Simulation summary

Q: What does DFT-HSE06 give for CeFeCl6 in C2/m?
A: The sizes of the largest moments within atomic spheres (Fe) is 3.64 μB.

Task: estimate the r²SCAN+U result for Ni(SO4)2 in R3.
Answer: other spins edge below the valence band top 0.16 eV and other spins edge above the conduction band bottom 4.07 eV

Task: estimate the DFT-r2SCAN result for Y2Zn5Ge in Cmcm.
Answer: electrons per atom (filled shells, Ge 4p) 3.7 and band centre from the Fermi level (filled shells, Ge 4p) -2.62 eV

Task: estimate the DFT-r2SCAN result for Na4NpO5 in I4/m.
Answer: bulk over shear modulus 1.42, longitudinal sound speed 4.55 km/s, transverse sound speed 2.74 km/s, mean sound speed 3.03 km/s, Debye temperature 385 K and minimum lattice thermal conductivity 1.0 W/(m K)

Task: estimate the DFT-HSE06 result for C12H22O4 in P-1.
Answer: computed band gap 6.86 eV

Task: estimate the DFT-r2SCAN result for ZrNbSi in P4/nmm.
Answer: interband ε2 (0.5 eV) 40, interband ε2 (0.75 eV) 39, interband ε2 (1 eV) 36, interband ε2 (1.25 eV) 32, interband ε2 (1.5 eV) 25 and interband ε2 (2 eV) 19

Task: estimate the DFT-r2SCAN result for Ta3Mn3C in I4_1md.
Answer: resistivity times mean free path along worst axis 71.7 ×10⁻¹⁶ Ω m² and spin polarisation of current 2 %

Task: estimate the DFT-r2SCAN result for La2PtAgZn in P2_1/m.
Answer: mean Bader charge (La) 1.40 e, mean Bader charge (Pt) -1.51 e, mean Bader charge (Ag) -1.13 e and mean Bader charge (Zn) -0.16 e

Task: estimate the r²SCAN+rVV10 result for SnOF2 in Pca2_1.
Answer: electron mass within layers 0.38 m_e, electron density of states mass 0.45 m_e, effective density of conduction states at 300 K 7.5e+18 per cm³, distance to the next conduction band 3.05 eV, hole mass 6.4 m_e and hole mass within layers 4.3 m_e

Task: estimate the DFT-r2SCAN result for Y6CO2N3 in C2/m.
Answer: elastic constant (C46) 4.3 GPa

Q: What does r²SCAN+rVV10 give for UPCl10 in P-1?
A: The band centre from the valence band top (filled shells, Cl 3p) is -2.99 eV.

Task: estimate the r²SCAN shifted to the HSE06 gap result for La2Cu2O2TeS in P4mm.
Answer: computed onset above band gap 0.14 eV, onset of direct absorption at 10 per μm 3.25 eV, direct absorption at 589 nm 0.00 per μm and efficiency of an ideal solar cell 0.5 μm thick by direct absorption 12.7 %